{"compound": "otherwise H-covered Si(001) with a (2×1) reconstruction", "system": "reaction SiH2Cl* + H* → SiH2* + HCl(g) (elimination from an adsorbed fragment; the group's Cl leaves with the other site's H, and its Si atom bonds to that site) at the two atoms of one dimer (Si-SiH2Cl and Si-H), 2.36 nm² surface cell", "method": "transition-state theory on ωB97M-V//r²SCAN+rVV10", "remark": "not checked against measurements", "log10 of the rate constant of crossing the barrier in s⁻¹ (from the start of the path, 400 °C)": -8.7, "log10 of the rate constant of crossing the barrier in s⁻¹ (from the start of the path, 600 °C)": -3.7, "log10 of the rate constant of crossing the barrier in s⁻¹ (from the start of the path, 800 °C)": -0.5, "log10 of the rate constant of crossing the barrier in s⁻¹ (from the start of the path, 1000 °C)": 1.6}
{"compound": "amorphous SiO2 with 4.1 OH per nm²", "system": "etch step (*O)3Si(OH) + HF(g) + NH3(g) → (*O)2SiF(OH) + *OH + NH3(g) (HF breaking the Si-O back bond, with NH3 as the proton's relay), at a site where one Si atom starts bonded to O at 1.60, O at 1.63, O at 1.64, O at 1.64 Å, 1.45 nm² cell", "method": "transition-state theory on ωB97M-V//r²SCAN+rVV10 with a CCSD(T) cluster correction", "remark": "r2SCAN+rVV10 missed its lab check on barriers; a higher saddle may lie on the way; one patch of a glass that a learned potential made; one site of one small amorphous model; the products lie above the transition state; the saddle covers only a later part of the step; the surface is metastable, as it has a lower form", "log10 of the rate constant of crossing the barrier in s⁻¹ (from the adsorbed state, 25 °C)": -0.6, "log10 of the rate constant of crossing the barrier in s⁻¹ (from the adsorbed state, 250 °C)": 5.1, "log10 of the rate constant of crossing the barrier in s⁻¹ (from the adsorbed state, 600 °C)": 8.1}
{"compound": "otherwise H-covered Si(001)-2×1", "system": "reaction Si3H8(g) → Si2H5* + SiH3* (dissociative adsorption; Si2H5 goes to the Si atom and SiH3 to the Ge atom) at neighbouring atoms of two dimers in one row (bare Si and bare Ge), 2.36 nm² cell", "method": "transition-state theory on rev-vdW-DF2//r²SCAN+rVV10", "remark": "r2SCAN+rVV10 missed its lab check on barriers; a lower path may exist", "log10 of the rate constant of crossing the barrier in s⁻¹ (from the adsorbed state, 800 °C)": 10.5, "log10 of the rate constant of crossing the barrier in s⁻¹ (from the adsorbed state, 1000 °C)": 10.7}
{"compound": "otherwise adsorbate-free Si(001) 2×1 surface with one C atom in the subsurface directly under the adsorption site", "system": "reaction SiH2Cl* → SiHCl* + H* (decomposition of an adsorbed fragment; the group's H moves to a surface Si atom that is three or more bonds from its site, and its Si atom bonds to a surface Si atom that is two bonds from its site) at the two atoms of one dimer (Si-SiH2Cl and Si-Cl), 2.36 nm² surface cell", "method": "transition-state theory on HSE06-D3(BJ)//r²SCAN+rVV10", "remark": "r2SCAN+rVV10 missed its lab check on barriers", "log10 of the rate constant of crossing the barrier in s⁻¹ (400 °C)": 5.0, "log10 of the rate constant of crossing the barrier in s⁻¹ (600 °C)": 6.8, "log10 of the rate constant of crossing the barrier in s⁻¹ (800 °C)": 7.9, "log10 of the rate constant of crossing the barrier in s⁻¹ (1000 °C)": 8.7}
{"compound": "Ge(100)-(2×1), with one H on each dimer atom", "system": "reaction Ge-H* + Hf(NEtMe)4 → Ge-Hf(NEtMe)3* + HNEtMe (ligand exchange on a hydrogen-ended surface), 1.28 nm² cell", "method": "transition-state theory on r²SCAN+rVV10", "remark": "not checked against measurements; a lower path may exist", "log10 of the rate constant of crossing the barrier in s⁻¹ (from the adsorbed state, 100 °C)": 8.6, "log10 of the rate constant of crossing the barrier in s⁻¹ (from the adsorbed state, 200 °C)": 9.4, "log10 of the rate constant of crossing the barrier in s⁻¹ (from the adsorbed state, 300 °C)": 9.9, "log10 of the rate constant of crossing the barrier in s⁻¹ (from the adsorbed state, 400 °C)": 10.3}
{"compound": "otherwise bare GaN(11-20)", "system": "reaction CH3* + H* → CH4(g) (recombinative desorption) at two bonded surface atoms (Ga-CH3 and N-H), 1.14 nm² surface cell", "method": "transition-state theory on rev-vdW-DF2//r²SCAN+rVV10", "remark": "r2SCAN+rVV10 missed its lab check on barriers", "log10 of the rate constant of crossing the barrier in s⁻¹ (700 °C)": 3.0, "log10 of the rate constant of crossing the barrier in s⁻¹ (900 °C)": 4.7, "log10 of the rate constant of crossing the barrier in s⁻¹ (1100 °C)": 5.9}
{"compound": "Al0.5Ga0.5N(10-10) surface without adsorbates", "system": "reaction NH3(g) → NH2* + H* (dissociative adsorption; NH2 goes to the Ga atom and H to the N atom) at two bonded surface atoms (bare Ga and bare N), 1.27 nm² surface cell", "method": "transition-state theory on r²SCAN+rVV10", "remark": "this method missed its lab check on barriers; one random arrangement of the alloy; the adsorbed state is at another site", "log10 of the rate constant of crossing the barrier in s⁻¹ (from the adsorbed state, 700 °C)": 7.9, "log10 of the rate constant of crossing the barrier in s⁻¹ (from the adsorbed state, 900 °C)": 8.8, "log10 of the rate constant of crossing the barrier in s⁻¹ (from the adsorbed state, 1100 °C)": 9.5}
{"compound": "InN(10-10) surface without adsorbates", "system": "reaction NH3(g) → NH2* + H* (dissociative adsorption; NH2 goes to the In atom and H to the N atom) at two bonded surface atoms (bare In and bare N), 1.61 nm² surface cell", "method": "transition-state theory on HSE06-D3(BJ)//r²SCAN+rVV10", "remark": "r2SCAN+rVV10 missed its lab check on barriers", "log10 of the rate constant of crossing the barrier in s⁻¹ (from the adsorbed state, 400 °C)": 8.3, "log10 of the rate constant of crossing the barrier in s⁻¹ (from the adsorbed state, 550 °C)": 9.2, "log10 of the rate constant of crossing the barrier in s⁻¹ (from the adsorbed state, 700 °C)": 9.9}